Q: What does PBEsol give for the Fe-Co-Pd-Ni compound Fe₄CoPdNi₂ [Amm2, no. 38] ((001) in-plane biaxial strain of +3%)?
A: The unit cell dimension a is 4.260 angstrom, the cell parameter along the b axis is 5.221 angstrom, the cell length c is 8.542 angstrom, the mass density is 8.847 g cm⁻³, the average nearest-neighbor distance is 2.474 angstrom and the shortest Fe–X distance (X in the first shell) is 2.465 angstrom.